BaSrSiO4 (P21/c)
functional: r²SCAN
magnetic moment: 0.0 μB/atom

NiGeSi₃B₂₈As₃₀ (Cm)
functional: r²SCAN
magnetic moment: 0.0 μB/atom